| Compound | Case | Theory | Remark | Result |
|---|---|---|---|---|
| free-standing (001) slab of monoclinic (P21/c) Hf₀.₅Zr₀.₅O₂ with 6 cation layers | alternate Hf and Zr planes, 2×1 cell, no passivation, 2 Ga for Hf and 1 V_O per 53 Å² of cell area, dopants in the topmost cation layer of the face with the lower vacuum level before doping | r2SCAN on r2SCAN+rVV10 geometries | not checked against measurements | solution energy (taking up β-Ga2O3 and giving off monoclinic HfO2) -0.151 eV per Ga; change on doping in the vacuum-level step (face with the higher vacuum level before doping minus face with the lower vacuum level before doping) -0.49 eV |
| a free-standing (101) film of 6 cation layers cut from tetragonal (P42/nmc) ZrO2 | indexed on a 3.6 × 3.6 × 5.2 Å cell, bare, doped with 2 Ga for Zr and 1 O vacancy per 45 Å² cell, dopants in the middle layers | LDA on r2SCAN+rVV10 geometries | not checked against measurements; the doped film is only metastable | solution energy (taking up β-Ga2O3 and giving off monoclinic ZrO2) 0.903 eV per Ga; magnitude of the change on doping in the vacuum-level step 0.05 eV |